Q: What does r2SCAN shifted to the HSE06 gap give for TiTaSbO$_6$ [P$\bar{3}$1c, no. 163]?
A: The refractive index at long wavelengths is 2.49, the electronic permittivity is 6.20, the refractive index at 589 nm is 2.71, the birefringence at long wavelengths is 0.037, the birefringence at 589 nm is 0.049 and the onset of direct absorption at 1 per μm is 2.28 eV.

Q: What does r2SCAN+rVV10 give for triclinic C15H8BrNS2 [P-1]?
A: The formation energy is 0.07 eV/atom.

Task: estimate the DFT (r2SCAN) result for TaFe$_4$Ru [F$\bar{4}$3m, no. 216].
Answer: permittivity at 633 nm (ε1) 5.2 and permittivity at 633 nm (ε2) 30

Q: What does r2SCAN+U give for MgAl$_4$VO$_8$ [R3m, no. 160]?
A: The nearest neighbours (Al–O) is 1.82 Å, the nearest neighbours (Mg–O) is 1.92 Å and the nearest neighbours (V–O) is 2.05 Å.

Q: What does DFT (r2SCAN) give for LaIrP2 [R-3m]?
A: The states at Fermi level with spin-orbit coupling is 0.008 per eV per atom and the cohesive energy with spin-orbit coupling is 5.46 eV/atom.

Q: What does DFT (r2SCAN) give for Cu$_2$ZnF$_8$ [P4/mcc, no. 124]?
A: The quadrupole coupling size (Cu) is 128 MHz, the highest NQR line (Cu) is 64.0 MHz, the field gradient Vzz (F) is 20.5 ×10²¹ V/m² and the field gradient's asymmetry (F) is 0.28.

Task: estimate the DFT (r2SCAN) result for ScMn2B2 [I4/mmm].
Answer: unscreened plasma energy of free electrons 3.77 eV, least unscreened plasma energy over polarisations 2.32 eV, lowest plasmon 18.92 eV, sunlight absorbed by an opaque piece 46 %, daylight through a 10 nm film 15 % and width of hyperbolic range 0.00 eV

Task: estimate the hybrid DFT (HSE06) result for CuPtO$_3$ [Cmmm, no. 65].
Answer: calculated least direct gap 2.24 eV

Q: What does r2SCAN+rVV10 give for Ag2PdGeSe4 [I-4]?
A: The states at the Fermi level is 0.74 per eV per atom.

Task: estimate the DFT (r2SCAN) result for FePdP$_6$ [C2/m, no. 12].
Answer: bulk modulus 147 GPa

Q: What does DFT (r2SCAN) give for La$_2$MnPt$_6$B [R$\bar{3}$m, no. 166]?
A: The volume is 18.6 Å³/atom.

Task: estimate the r2SCAN+U result for O3-type NaCoO$_2$.
Answer: mean Bader charge (Na) 0.86 e, mean Bader charge (Co) 1.47 e and mean Bader charge (O) -1.17 e